LaCuGa (space group P31m), neutral H_i center, 27-atom cell by N12 → density of electronic states g(E) within roughly 0.4 eV on either side of the Fermi level 0.595 states/eV per atom
SnGe11 (space group Pmm2) by DFT (PBEsol) → density of electronic states g(E) within roughly 0.4 eV on either side of the Fermi level 0.056 states/eV per atom
HfPtAl (space group P-62m), Pd substituting for Pt (next to 3 Al and 6 Hf), 1 in 9 by DFT (PBEsol) → density of electronic states g(E) within roughly 0.4 eV on either side of the Fermi level 0.361 states/eV per atom
Au7In3 (space group P-3c1), Hg_Au center (next to 7 Au and 3 In), 1 in 42 by vdW-DF3-opt2 → density of electronic states g(E) within roughly 0.4 eV on either side of the Fermi level 0.264 states/eV per atom
La6BiSe5 (space group C2/m) by DFT (LDA) → density of electronic states g(E) within roughly 0.4 eV on either side of the Fermi level 0.502 states/eV per atom
Sc8SiAs3Te4 (space group R-3m), neutral Si_Te center (site 2 of 2), 32-atom cell by DFT (r2SCAN) → density of electronic states g(E) within roughly 0.4 eV on either side of the Fermi level 0.327 states/eV per atom
Fe6GaGe (space group Fm-3m) by r²SCAN-L → density of electronic states g(E) within roughly 0.4 eV on either side of the Fermi level 0.527 states/eV per atom, spin polarisation near the Fermi level -32.65 %, highest spin magnetic moment among all atomic sites 2.379 μ_B, excess enthalpy over a mechanical mixture of Pm-3m Fe3Ge and Pm-3m Fe3Ga -7.346 meV atom⁻¹
V2NbTa2C5 (space group R-3m), Ge_C center (next to 3 Nb and 3 V), 1 in 20 by rev-vdW-DF2 (remark: doubtful: the cells may differ in a second way, such as a distortion that only some of them made, so their differences needn't come from the stated change) → density of electronic states g(E) within roughly 0.4 eV on either side of the Fermi level 0.370 states/eV per atom
Zr2NiSi3 (space group Fmmm), neutral Zr vacancy (next to 2 Ni and 10 Si), 24-atom cell by DFT (PBEsol) → density of electronic states g(E) within roughly 0.4 eV on either side of the Fermi level 0.387 states/eV per atom
Y4FeGa12 (space group Im-3m), neutral Y_i center, 34-atom cell by DFT (r2SCAN) → density of electronic states g(E) within roughly 0.4 eV on either side of the Fermi level 0.349 states/eV per atom, spin polarisation near the Fermi level -16.14 %, highest spin magnetic moment among all atomic sites 2.002 μ_B
Sc6O5 (space group C2/m), N_O center (site 3 of 3), 1 in 15 by DFT (PBEsol) → density of electronic states g(E) within roughly 0.4 eV on either side of the Fermi level 0.443 states/eV per atom
La5PdCu2 (space group Fmmm), neutral Cu_Pd center, 32-atom cell by r²SCAN+SOC → density of electronic states g(E) within roughly 0.4 eV on either side of the Fermi level 1.169 states/eV per atom
SrCaNiSi3 (space group P-62m) by DFT (r2SCAN) → density of electronic states g(E) within roughly 0.4 eV on either side of the Fermi level 0.313 states/eV per atom, excess enthalpy over a mechanical mixture of P-62m Ca2NiSi3 and P-62m Sr2NiSi3 -18.78 meV atom⁻¹
TiNb4C4 (space group I4/m), B_C center, 1 in 16 by WC → density of electronic states g(E) within roughly 0.4 eV on either side of the Fermi level 0.421 states/eV per atom
Y2IrRh (space group Fm-3m) by DFT (LDA) → density of electronic states g(E) within roughly 0.4 eV on either side of the Fermi level 0.416 states/eV per atom
CaNi4Sb2 (space group I4/mcm) by r²SCAN-L → density of electronic states g(E) within roughly 0.4 eV on either side of the Fermi level 0.628 states/eV per atom